First-principles data

r2SCAN run on Y3CuTe5 in Pbam finished: magnetization M = 0.0 μB per atom